Simulation summary

| Formula | Space group | Theory | Result |
|---|---|---|---|
| BiK3Se3 | P2_13, no. 198 | hybrid DFT (HSE06) | computed direct gap E_g^dir 2.88 eV |
| thortveitite-type Ca2As2O7 | - | hybrid DFT (HSE06) | computed direct gap E_g^dir 5.75 eV |
| BaHf(BO3)2 | R-3c | r2SCAN+rVV10 | computed direct gap E_g^dir 5.36 eV |
| chalcopyrite SnBeAs2 | - | hybrid DFT (HSE06) | computed direct gap E_g^dir 1.53 eV; computed SOC-corrected band gap 1.21 eV; crystallographic density D_x 5.22 g/cm³; ΔE vs. competing phases -63 meV atom⁻¹ |